Formula, Space group, Theory, Result
monoclinic Y2Ag2Te3Se, No. 8, r2SCAN+rVV10, average on-site force constant of Ag 37 N/m; average on-site force constant of Y 98 N/m; average on-site force constant of Te 97 N/m; average on-site force constant of Se 86 N/m
spinel ZnIn2O4, No. 227, r2SCAN meta-GGA, average on-site force constant of Zn 125 N/m; average on-site force constant of In 288 N/m; average on-site force constant of O 183 N/m
monoclinic CuGa2Cl8, No. 14, r2SCAN+rVV10, average on-site force constant of Cu 119 N/m; average on-site force constant of Ga 236 N/m; average on-site force constant of Cl 98 N/m
Ba2BiF8, Imm2, r2SCAN meta-GGA, average on-site force constant of Ba 91 N/m; average on-site force constant of Bi 344 N/m; average on-site force constant of F 75 N/m
orthorhombic Pd2Sn, -, r2SCAN meta-GGA, average on-site force constant of Pd 94 N/m; average on-site force constant of Sn 143 N/m
orthorhombic Ba3AlHO4, No. 62, r2SCAN meta-GGA, average on-site force constant of Ba 99 N/m; average on-site force constant of Al 469 N/m; average on-site force constant of O 163 N/m; average on-site force constant of H 29 N/m
tetragonal Ba11In6O3, No. 140, r2SCAN meta-GGA, average on-site force constant of Ba 48 N/m; average on-site force constant of In 44 N/m; average on-site force constant of O 42 N/m
monoclinic Ba2GeSe4, No. 11, r2SCAN+rVV10, average on-site force constant of Ba 57 N/m; average on-site force constant of Ge 227 N/m; average on-site force constant of Se 96 N/m
C36 ScFe2, No. 194, r2SCAN meta-GGA, average on-site force constant of Sc 123 N/m; average on-site force constant of Fe 141 N/m
cubic Sr(NO3)2, No. 205, r2SCAN meta-GGA, average on-site force constant of Sr 87 N/m; average on-site force constant of N 966 N/m; average on-site force constant of O 387 N/m
triclinic BaAuF6, No. 2, r2SCAN meta-GGA, average on-site force constant of Ba 77 N/m; average on-site force constant of Au 677 N/m; average on-site force constant of F 115 N/m
Ba4ZrSe6, R-3c, r2SCAN+rVV10, average on-site force constant of Ba 67 N/m; average on-site force constant of Zr 137 N/m; average on-site force constant of Se 79 N/m
tetragonal MgMn3Te4, No. 115, r2SCAN+rVV10, average on-site force constant of Mg 82 N/m; average on-site force constant of Mn 90 N/m; average on-site force constant of Te 101 N/m
trigonal Hf2(CN2)N2, No. 164, r2SCAN meta-GGA, average on-site force constant of Hf 349 N/m; average on-site force constant of C 865 N/m; average on-site force constant of N 398 N/m
rhombohedral RbBe2(BO3)F2, No. 155, r2SCAN meta-GGA, average on-site force constant of Rb 39 N/m; average on-site force constant of Be 289 N/m; average on-site force constant of B 685 N/m; average on-site force constant of O 420 N/m; average on-site force constant of F 127 N/m
trigonal NaMn(SCN)3·3H2O, No. 147, r2SCAN+rVV10, average on-site force constant of Na 64 N/m; average on-site force constant of Mn 109 N/m; average on-site force constant of C 752 N/m; average on-site force constant of O 568 N/m; average on-site force constant of N 597 N/m; average on-site force constant of H 277 N/m